Computed values

formula; system; method; remark; reaction energy (electronic) [eV]; reaction free energy at 200 °C with each gas at 1 bar [eV]; reaction free energy at 300 °C with each gas at 1 bar [eV]; reaction free energy at 400 °C with each gas at 1 bar [eV]
reaction Rh(acac)(CO)2(g) + 27/2 H2O2(g) → Rh(s) + 7 CO2(g) + 17 H2O(g); acac: acetylacetonate; RPBE//rev-vdW-DF2; this method missed its lab check, putting depositions too far uphill; -43.41; -49.65; -50.88; -52.08
reaction Ir(acac)(CO)2(g) → Ir(s) + 3/2 C2H4(g) + 4 CO(g) + 1/2 H2(g); acac: acetylacetonate; optB88-vdW//rev-vdW-DF2; this method missed its lab check, putting depositions too far uphill; 4.69; 0.62; -0.13; -0.87
molybdenum film growth reaction MoCl4(g) + 2 CH3OH(g) → Mo(s) + 2 HCHO(g) + 4 HCl(g); -; RPBE//rev-vdW-DF2; this method missed its lab check, putting depositions too far uphill; 2.85; 0.57; 0.20; -0.17
reaction Ru(acac)2(CO)2(g) + 2 SiH4(g) → Ru(s) + 2 SiH3OC(CH3)(CHC(CH3)(O))(g) + 1/4 Hacac(g) + 3/4 CO2(g); Hacac: acetylacetone (enol), acac: acetylacetonate; optB88-vdW//rev-vdW-DF2; this method missed its lab check, putting depositions too far uphill; -1.08; -1.00; -1.02; -1.05
reaction MoCl5(g) + 2 SiCl4(g) + 13/2 H2(g) → MoSi2(s) + 13 HCl(g); -; optB88-vdW//rev-vdW-DF2; this method missed its lab check, putting depositions too far uphill; 6.16; 3.62; 3.09; 2.56
reaction Ru(EtCp)(dmpd)(g) → Ru(s) + 9 C(s) + 5 CH4(g); dmpd: 2,4-dimethylpentadienyl; r2SCAN+rVV10//rev-vdW-DF2; this method missed its lab check, putting depositions too far uphill; -5.35; -8.01; -8.50; -8.97
reaction Ni(tmeda)Cl2(g) + Si2H6(g) → NiSi(s) + tmeda(g) + SiCl2(g) + 3 H2(g); tmeda: tetramethylethylenediamine; r2SCAN+rVV10//rev-vdW-DF2; this method missed its lab check, putting depositions too far uphill; 0.23; -1.92; -2.31; -2.70
the reaction Co(tmeda)Cl2(g) + 8/3 SiH4(g) → CoSi2(s) + tmeda(g) + 2/3 SiHCl3(g) + 5 H2(g); tmeda: tetramethylethylenediamine; r2SCAN+rVV10//rev-vdW-DF2; this method missed its lab check, putting depositions too far uphill; -1.84; -3.53; -3.83; -4.15
the reaction Ni(dmap)2(g) + 2 SiH3N(CH3)2(g) → NiSi2(s) + CH3N(CH3)CH2C(CH3)O(g) + CH3CHCH2(g) + 3 CH3NCH2(g) + 4 H2(g) + H2O(g); dmap: 1-dimethylamino-2-propoxide; r2SCAN+rVV10//rev-vdW-DF2; this method missed its lab check, putting depositions too far uphill; 3.78; -2.11; -3.17; -4.24